Computed values

crystal; system; method; remark; result
organosilicate glass (SiCOH) with CH2 as a quarter of its bridges (modelled as Si32C16O48H32); one HCl molecule; transition-state theory on r2SCAN+rVV10; "not checked against measurements; the glass is a bond-switching model; may hold only below about 10^4 Pa; uncertain by an order of magnitude or more; a real film may be far more permeable; in some cells the top is approximate, as no saddle converged, or what the saddle joins is unconfirmed, or the barrier is only a lower bound for its path, or a lower path may be missing"; log10 of the permeability in mol/(m s Pa) (dilute gas, 25 °C, median over 5 cells) -26.5
β-Si3N4(0001) with 6.0 OH and 6.0 NH per nm²; reaction O-H* + Ru(chd)(CO)3 → O-Ru(CO)3(chd·H)* (Ru(chd)(CO)3 = tricarbonyl(1,3-cyclohexadiene)ruthenium), 1.50 nm² cell; optB88-vdW//r2SCAN+rVV10; "not checked against measurements; the slab has a lower form"; reaction energy (from the separated reactants to the adsorbed products) -0.24 eV
CH2C_ads → CH2_ads + C_ads on RhSi(011) (MnP prototype, Si surface termination, Miller indices for b < a < c); -; RPBE//rev-vdW-DF2; -; activation barrier from the adsorbed reactant 2.25 eV
reaction AlH(hfac)* → Al(hfac)* + H* on Al-terminated θ-CuAl2(001); hfac: hexafluoroacetylacetonate; RPBE//rev-vdW-DF2; this method puts whole depositions too far uphill; reaction energy (each species adsorbed separately) 0.79 eV